DFT results

Crystal  Method  Remark  Dissociation energy at 0 K [eV]
gas-phase dissociation SnMe(NH2)3⁻ → Sn(NH2)3 + CH3⁻  ωB97M-V//ωB97X-D3(BJ)  not checked against measurements; the ion is at best metastable  2.57